Computed values

Compound & Case & Method & Remark & Result \\
\hline
interface between PdSi and In2AsP(110) & - & r2SCAN with HSE06 band edges & this method failed a lab check: a barrier's change between two contacts on one III–V crystal; this method failed a lab check: a barrier's change between two nitrides or other such compounds on Si or Ge & electron barrier 0.00 eV; hole barrier 0.75 eV \\
a-Sr0.8Al0.2O1.1/GaN & - & r2SCAN with hybrid band edges & a learned potential made the glass; this method failed a lab check: barrier for electrons & electron barrier 1.475 eV \\
Mg3P2(110) with a Cu2SnTe3(010) overlayer & - & r2SCAN+rVV10 with HSE06 band edges & this method failed a lab check: a barrier's change between two metals on one substrate & electron barrier 0.92 eV; hole barrier 1.31 eV \\
interfacial P impurity on an silicon lattice site, TiC(111) on 4H-SiC(0001) & 3.05×10¹⁴ atoms/cm² & DFT (r2SCAN) & the cell has a built-in field; a lone dopant may differ; an idealized interface; this method failed its lab check on Si and Ge & electron barrier 0.72 eV; hole barrier 1.88 eV \\
Rh(111)/LaAlO3(11−20) stack & - & r2SCAN+rVV10 with HSE06 band edges & - & electron barrier 2.09 eV \\
Ni2P on Ge(001) & - & r2SCAN with HSE06 band edges & this method failed its lab check & electron barrier 0.65 eV; hole barrier 0.00 eV \\
interface between ZrSi2 and Si(001), with Ca segregation & - & r2SCAN with HSE06 band edges & this method failed its lab check & electron barrier 0.42 eV; hole barrier 0.70 eV \\
IrO2 on InAs(001) & - & r2SCAN with HSE06 band edges & this method failed a lab check: a barrier's change between two contacts on one III–V crystal; this method failed a lab check: a barrier's change between two nitrides or other such compounds on Si or Ge & electron barrier -0.22 eV; hole barrier 0.47 eV \\